Mg2HgZn5S8 (P3m1, trigonal), Br substituting for S (site 3 of 8), 1 in 24 by rMS-RPBEl -> calculated largest eigenvalue gap in the neighborhood of the Fermi level 1.029 eV, calculated HOMO-LUMO gap 0.000 eV
(100)-oriented ordered Ga0.4Al0.6P surface (C2, monoclinic), 12.9 Å film by DFT-PBEsol -> calculated electronic band gap 0.48 eV
La2RhSe (R-3m), (11-20) surface, 6.2 Å film by r²SCAN+SOC (remark: doubtful: the average over energy may be far from the value at the Fermi level itself, and can even change the other way) -> electronic DOS in a window of about ±0.2 eV centered on the Fermi energy 0.744 states/eV per atom
rock-salt CrN (Fm-3m, cubic), As substituting for Cr, 1 in 16 by DFT-PBEsol (remark: not the ground state) -> electronic DOS in a window of about ±0.4 eV centered on the Fermi energy 0.866 states/eV per atom, spin polarisation in the vicinity of the Fermi level 52.59 %, total spin magnetic moment of the cell 29.67 μB, maximum local spin moment 1.801 μB
MgCu2SiSe4 (Pmn21), B substituting for Si, 1 in 4 by DFT-PBEsol -> calculated largest eigenvalue gap in the neighborhood of the Fermi level 1.031 eV, calculated HOMO-LUMO gap 0.000 eV
Pd5Sn (Cmme, orthorhombic) by PET-OMat-S (machine-learned potential) (remark: without LO-TO splitting) -> highest Γ-point phonon frequency 203 cm-1
In2Ga3P2Sb3 (Cm, monoclinic), neutral Ga-on-In antisite defect (next to 2 P and 2 Sb), 30-atom cell, from the pure elements by DFT-PBEsol -> formation energy E_f -0.10 eV
La2Ti2SiO9 (C2/m, monoclinic), Hf substituting for La (19-fold site), 1 in 4 by mBEEF (remark: doubtful) -> total spin magnetic moment of the cell 0.500 μB, maximum local spin moment 0.338 μB
Li5CuO4 (P-1, triclinic) by hybrid DFT (HSE06) -> atomic volume 8.8 Å³/atom
Hf4ZrS4Se6 (Cm), sheet, 1 layer by HSE06+D3(BJ) -> calculated electronic band gap 1.44 eV
MgCo3Al2, (110) film, about 8 Å thick, with Ga for the outermost Al by hybrid DFT (HSE06) (remark: doubtful) -> WF 4.01 eV
(110)-oriented Tl4ZrTe4 surface (C2/m, monoclinic), 8.1 Å film by hybrid DFT (HSE06) -> calculated electronic band gap 1.48 eV
Ga8As5N3 (I4/mmm, tetragonal) by DFT (r2SCAN) -> electronic DOS in a window of about ±0.4 eV centered on the Fermi energy 0.376 states/eV per atom
CdAs2 (Pna2_1, orthorhombic) by AM05 (remark: doubtful: it includes the strain energy of another functional's geometry) -> ΔEf -0.02 eV atom⁻¹ [experiment: CdAs2 (I4122): formation enthalpy = -17.6 kJ/mol (298.15 K)]
TiSiO4, slab cut parallel to the (010) plane, about 9 Å thick (on the ordered crystal's own axes) by HISS -> calculated direct band gap 4.809 eV
(110)-oriented Hf6N5 surface (C2/m, monoclinic), 4.6 Å film by DFT (r2SCAN) -> nearest-neighbor distance averaged over all atoms 2.125 Å, vertical distance between the film's topmost and bottommost nuclei 3.513 Å, separation of the closest pair of atoms 2.084 Å
Ti3NbPt12 (P4/mmm, tetragonal) by DFT (r2SCAN) -> unit-cell parameter a 3.934 Å, c 15.75 Å
Au2SnS2Te (Cmc2_1, orthorhombic) by DFT-PBEsol -> ΔEf -0.08 eV atom⁻¹
Rh5Si3 (Pbam), (010) surface, 15.2 Å film by DFT-PBEsol -> WF 4.40 eV
MgHfN2 (I4_1/amd, tetragonal), Zn substituting for Mg, 1 in 8 by DFT (r2SCAN) -> unit-cell parameter a 4.401 Å, c 9.147 Å, mean distance between the dopant and its 6 nearest neighbours 2.285 Å, ΔV/V (per-atom volumes) 0.113 %
Zn2GeSiAs4 (I-42m, tetragonal), Al substituting for Si, 1 in 4 by PET-OMAD-S (machine-learned potential) -> substitution energy E_sub -0.41 eV
(001)-oriented TlCl surface (Fm-3m, cubic), 15.8 Å film by LAK -> electron affinity 2.74 eV
Pt5GaBi (P4/mmm, tetragonal) by hybrid DFT (HSE06) -> electronic DOS in a window of about ±0.4 eV centered on the Fermi energy 0.221 states/eV per atom
NbRu3Ge2 (P4/mmm, tetragonal) by DFT (r2SCAN) -> atomic volume 14.3 Å³/atom